- TiNbRuMo in F-43m, No. 216: GGA-PBEsol density of states within about 0.4 eV of the Fermi level 0.711 states/eV per atom
- ordered NbAs0.5P0.5 in Imm2, No. 44, biaxial ε∥ = +2% on (001) ≡ {001}_tet: r²SCAN density of states within about 0.4 eV of the Fermi level 0.255 states/eV per atom